DFT results

With Boltzmann equation in r2SCAN+U, with Cd's mass set to 65.4, we obtain for Cd3Ni3(AsO4)4 (P21/c) (temperature: 300, mass of: Cd, mass: 65.4) a mean fractional linewidth ⟨Γ/ω⟩ at room temperature from the phonon BTE (r2SCAN+U, one element assigned a different mass) of 5.50 %, a coherence fraction κC/κL at room temperature (r2SCAN+U, BTE, one element's mass changed) of 62.95 %, a τ_4ph⁻¹/τ_tot⁻¹ of heat-carrying modes (300 K, BTE, r²SCAN+U, modified mass for one element) of 29.5 % and a phonon mean free path at 50% cumulative lattice thermal conductivity at room temperature (BTE, r2SCAN+U, one element's mass changed) of 1.4 nm.

With Boltzmann equation in r2SCAN+U, with Cs's mass set to 39, we obtain for CsGdHgTe3 (cesium gadolinium mercury telluride) (Cmcm) (temperature: 300, mass of: Cs, mass: 39.0) a mean fractional linewidth ⟨Γ/ω⟩ at room temperature from the phonon BTE (r2SCAN+U, one element assigned a different mass) of 4.10 %, a coherence fraction κC/κL at room temperature (r2SCAN+U, BTE, one element's mass changed) of 14.00 %, a τ_4ph⁻¹/τ_tot⁻¹ of heat-carrying modes (300 K, BTE, r²SCAN+U, modified mass for one element) of 14.0 % and a phonon mean free path at 50% cumulative lattice thermal conductivity at room temperature (BTE, r2SCAN+U, one element's mass changed) of 10.7 nm.

With Boltzmann equation in r2SCAN+U, with Hg's mass set to 58.9, we obtain for HgFe2O4 (mercury iron oxide) (Fd-3m) (temperature: 300, mass of: Hg, mass: 58.9) a mean fractional linewidth ⟨Γ/ω⟩ at room temperature from the phonon BTE (r2SCAN+U, one element assigned a different mass) of 3.58 %, a coherence fraction κC/κL at room temperature (r2SCAN+U, BTE, one element's mass changed) of 11.23 %, a τ_4ph⁻¹/τ_tot⁻¹ of heat-carrying modes (300 K, BTE, r²SCAN+U, modified mass for one element) of 12.5 % and a phonon mean free path at 50% cumulative lattice thermal conductivity at room temperature (BTE, r2SCAN+U, one element's mass changed) of 32.2 nm.

Calculations on BaCu(AsO4)F (P212121) (temperature: 300, mass of: As, mass: 31.0) with Boltzmann equation in r2SCAN+U, with As's mass set to 31 yield a mean fractional linewidth ⟨Γ/ω⟩ at room temperature from the phonon BTE (r2SCAN+U, one element assigned a different mass) of 3.99 %, a coherence fraction κC/κL at room temperature (r2SCAN+U, BTE, one element's mass changed) of 28.33 %, a τ_4ph⁻¹/τ_tot⁻¹ of heat-carrying modes (300 K, BTE, r²SCAN+U, modified mass for one element) of 14.3 % and a phonon mean free path at 50% cumulative lattice thermal conductivity at room temperature (BTE, r2SCAN+U, one element's mass changed) of 17.4 nm.